compound & symmetry & functional & remark & energy of mixing from AgIn2AsTe2 and AgIn2PTe2 in the I-4m2 structure [meV/atom] \\
\hline
Ag2In4AsPTe4 & C222 & r2SCANh & doubtful: it includes the strain energy of another functional's geometry & -0.078 \\